* AlRuNb$_4$C$_2$ (space group P-6m2, No. 187): PET-OMat-S (machine-learned potential) lowest zone-center optical phonon frequency (negative if imaginary) 62.36 cm-1
* NiV$_2$ZrSi$_2$ (space group R-3m, No. 166): SevenNet-l3i5 (machine-learned potential) (remark: doubtful: it relaxed to a cell whose proportions differ from the given one's by over 8%) lowest zone-center optical phonon frequency (negative if imaginary) 121.9 cm-1
* Ga$_4$Fe$_3$Ru (space group P4/mmm, No. 123): PET-OMat-S (machine-learned potential) lowest zone-center optical phonon frequency (negative if imaginary) 66.50 cm-1
* Ag2Te3 (space group R-3m): HSE06+D3(BJ) lowest zone-center optical phonon frequency (negative if imaginary) -57.73 cm-1